B2GP-PLYP-D3(BJ)//ωB97X-D3(BJ) predicts that gaseous Pt(MeCp) (name: (methylcyclopentadienyl)platinum) (remark: this method's mean absolute error is over its lab check's limit) has an adiabatic ionization energy of 6.67 eV. B2GP-PLYP-D3(BJ)//ωB97X-D3(BJ) gives gaseous [CuH]2 (name: copper monohydride dimer) (remark: not checked against measurements) an adiabatic ionization energy (the cation is rearranged) of 7.84 eV, a vertical electron affinity of 1.32 eV, an adiabatic electron affinity of 1.37 eV and an anion vertical detachment energy of 1.47 eV. CCSD(T)//ωB97X-D3(BJ) gives gaseous AlMe(NH2)2 (name: diamido(methyl)aluminium) (remark: not checked against measurements) an adiabatic ionization energy of 9.02 eV. B2GP-PLYP-D3(BJ)//ωB97X-D3(BJ) gives gaseous Ge(GeH3)Cl3 (name: trichloro(germyl)germane) (remark: not checked against measurements) an adiabatic ionization energy of 9.80 eV, a vertical electron affinity of 0.19 eV, an adiabatic electron affinity of 1.40 eV and an anion vertical detachment energy of 3.21 eV. PBE0-D3(BJ)//ωB97X-D3(BJ) predicts that gaseous GaMe2(NiPr2) (name: (diisopropylamido)dimethylgallium) (remark: not checked against measurements) has an adiabatic ionization energy of 6.83 eV. r²SCAN-D4//ωB97X-D3(BJ) gives gaseous BCl2 (name: boron dichloride) an adiabatic ionization energy of 7.48 eV. ωB97M-V//ωB97X-D3(BJ) gives gaseous LaBr(NH2) (name: amidobromolanthanum) (remark: not checked against measurements) an adiabatic ionization energy of 5.30 eV. B2GP-PLYP-D3(BJ)//ωB97X-D3(BJ) predicts that gaseous Co(CO)3 (name: tricarbonylcobalt) (remark: this method's mean absolute error is over its lab check's limit; spin-contaminated) has an adiabatic ionization energy of 6.99 eV. ωB97M-V//ωB97X-D3(BJ) gives gaseous SbCl(OMe) (name: chloro(methoxo)antimony) (remark: not checked against measurements) an adiabatic ionization energy of 7.62 eV. r²SCAN-D4//ωB97X-D3(BJ) gives gaseous 1,3,5-C6H3F3 (name: 1,3,5-trifluorobenzene) an adiabatic ionization energy of 9.25 eV. PBE0-D3(BJ)//ωB97X-D3(BJ) predicts that gaseous ZnClBr (name: bromochlorozinc) (remark: not checked against measurements) has an adiabatic ionization energy of 10.81 eV, a vertical electron affinity of 0.39 eV, an adiabatic electron affinity of 1.20 eV and an anion vertical detachment energy of 2.39 eV. B2GP-PLYP-D3(BJ)//ωB97X-D3(BJ) gives gaseous OsO (name: osmium monoxide) (remark: not checked against measurements; a ground state's spin is unsure; lacks the spin-orbit correction) an adiabatic ionization energy of 8.86 eV, a vertical electron affinity of 1.44 eV and an adiabatic electron affinity of 1.98 eV.